Computed values

orthorhombic barium orthosilicate (space group Pnma), -0.75% biaxial strain in the (010) plane by DFT (PBEsol) => electron effective mass 0.56 electron masses